First-principles data

compound	symmetry	functional	result	experimental value
AgScSe2	P212121	DFT-HSE06	electronic permittivity 8.49; refractive index 2.91; birefringence 0.109; reflectance below the gap 0.239; electronic polarisability 15.2 Å³ per formula unit	-
K2BeO2	P21/c	DFT-r2SCAN	electronic permittivity 2.58; ionic permittivity 5.17; refractive index 1.61; birefringence 0.004; reflectance below the gap 0.054; electronic polarisability 6.54 Å³ per formula unit	-
wilhelmkleinite (ZnFe2(AsO4)2(OH)2)	-	DFT-HSE06	electronic permittivity 3.61; refractive index 1.90; birefringence 0.037; reflectance below the gap 0.096; electronic polarisability 20.9 Å³ per formula unit	ZnFe2(AsO4)2(OH)2 (phase not stated): refractive index = 1.94 (at 589 nm, only one index listed)
Sr6TiO8	Fm-3m	DFT-r2SCAN	electronic permittivity 3.58; ionic permittivity 17.2; refractive index 1.89; birefringence 0.000; reflectance below the gap 0.095; electronic polarisability 27.8 Å³ per formula unit	-